At the r²SCAN+rVV10 level, a film of Mo(100) (Im-3m) on ZnF2(100) (P4_2/mnm) (remark: this method failed a lab check: work of separation) shows a work of separation per unit area of 1.95 J/m^2.
At the r²SCAN+rVV10 with HSE06 band edges level, the PtTeS/BiClTe vdW heterojunction shows a conduction-band edge of the top layer above that of the bottom layer of -0.662 eV.
According to r²SCAN+rVV10 with HSE06 band edges, a NdSb(100) (Fm-3m) contact to AlSb(110) (F-43m) (remark: this method failed a lab check: a barrier's change between two metals on one substrate; 4f levels left out) has a Schottky barrier height for electrons of 0.655 eV and a Schottky barrier height for holes of 0.899 eV.
At the r²SCAN+rVV10 level, a film of ZnP2(001) (P4_32_12) on InP(100) (F-43m) shows a closest atomic contact across the interface of 2.20 Å.
According to r²SCAN+rVV10, a film of Li(100) (Im-3m) on MgCN2(01-12) (R-3m) (remark: this method failed a lab check: work of separation) has a work of separation per unit area of 0.385 J/m^2.
At the r²SCAN+rVV10 level, Fm-3m Ag(111) on P63/mmc V2GaC(0001) shows a work of separation per unit area of 3.52 J/m^2, a closest atomic contact across the interface of 2.84 Å and a Φ(film) − Φ(substrate) of -0.399 eV.
According to r²SCAN+rVV10, a film of LaAlO3(100) (Pm-3m) on SnO(001) (P4/nmm) has a work of separation per unit area of 0.687 J/m^2, a closest atomic contact across the interface of 2.11 Å and a potential step due to the interface dipole of -1.40 eV.
According to HSE06 with r²SCAN's spin-orbit shift, the GaS/Sb2Te2Se vdW heterojunction has a theoretical Eg(bottom layer) of 0.762 eV and a theoretical Eg(top layer) of 3.30 eV.
At the r²SCAN+rVV10 with HSE06 band edges level, CdI2 on SnSe2 (remark: this method failed a lab check: barrier for holes) shows a valence-band edge of the bottom layer above that of the top layer of 0.179 eV.
According to r²SCAN+rVV10 with HSE06 band edges, ZnP2(001) (P4_32_12)/NdB3O6(10-1) (C2/c) (remark: 4f levels left out) has a valence-band edge of the film above that of the substrate of 3.08 eV and a conduction-band edge of the film above that of the substrate of -2.25 eV.
According to HSE06 with spin–orbit coupling, In0.75Al0.25P0.9375Sb0.0625/CdS on In0.75Al0.25P0.9375Sb0.0625(110) (remark: this method failed a lab check: barrier for electrons) has a conduction-band edge of the second layer above that of the first layer of -0.519 eV.
According to HSE06 with spin–orbit coupling, the Al0.4375Ga0.5625As/GaAs0.5625P0.4375 interface on AlP0.8125Sb0.1875(001) has a conduction-band edge of the second layer above that of the first layer of -0.000556 eV, a valence-band edge of the first layer above that of the second layer of -0.0344 eV, a theoretical Eg(first layer) of 1.86 eV and a theoretical Eg(second layer) of 1.82 eV.
According to r²SCAN+rVV10, a film of MoS2(0001) (P6_3/mmc) on NaBiO3(0001) (R-3) has a work of separation per unit area of 0.328 J/m^2, a closest atomic contact across the interface of 3.03 Å and a potential step due to the interface dipole of 0.553 eV.
According to DFT-r2SCAN, Bi solute in Cu has a composition dependence of the stacking fault energy ∂γ_SFE/∂c of -8.45 mJ/m² per at.%, a stacking fault energy of the pure metal of 51.1 mJ/m² and a solute misfit volume of 16.3 Å^3.
At the r²SCAN+rVV10 level, a film of Sr3As4(010) (Fdd2) on MoTe2(0001) (P6_3/mmc) shows a work of separation per unit area of 0.443 J/m^2, a closest atomic contact across the interface of 3.31 Å and a potential step due to the interface dipole of -0.822 eV.
At the r²SCAN with HSE06 band edges level, NiGe on Ga2AsSb(110) (remark: this method failed a lab check: a barrier's change between two contacts on one III–V crystal; this method failed a lab check: a barrier's change between two nitrides or other such compounds on Si or Ge) shows a Schottky barrier height for electrons of 0.143 eV and a Schottky barrier height for holes of 0.269 eV.